Computed values

With a mean-field microkinetic model on rev-vdW-DF2 (worse than guessing on published processes), we obtain for the RhCl3/N2H4 thermal ALD process for Rh on Rh(111) (doses: 10 Pa for 2 s then 100 Pa for 10 s, with 5 s purges) (remark: this model missed its lab check; no growth of Rh; that may be false, as this functional puts deposition too far uphill; growth may be false, as a reactant would probably just condense) a net Rh GPC at 100 °C of 0.00 atoms/nm².